{"formula": "Ga3CuY4", "sg": "P4/mmm", "xc": "r2SCAN", "interband ε2 (0.5 eV)": 27, "interband ε2 (0.75 eV)": 17, "interband ε2 (1 eV)": 17, "interband ε2 (1.25 eV)": 29, "interband ε2 (1.5 eV)": 35, "interband ε2 (2 eV)": 25}
{"formula": "TlBi2NpO8", "sg": "C2/m", "xc": "r2SCAN", "energy above hull [meV/atom]": 106, "cohesive energy [eV/atom]": 4.46, "density [g/cm³]": 8.55, "formation energy with spin-orbit coupling [eV/atom]": -1.588}
{"formula": "Sc6Co5", "sg": "Immm", "xc": "r2SCAN", "remark": "metallic, and in good metals electrons carry most of the heat", "bulk over shear modulus": 1.76, "longitudinal sound speed [km/s]": 5.48, "transverse sound speed [km/s]": 3.12, "mean sound speed [km/s]": 3.46, "Debye temperature [K]": 404, "minimum lattice thermal conductivity [W/(m K)]": 1.0}
{"formula": "AlNS2Cl4", "sg": "Pnma", "xc": "r2SCAN+rVV10", "electrons per atom (filled shells, Cl 3p)": 5.5, "band centre from the valence band top (filled shells, Cl 3p) [eV]": -1.41}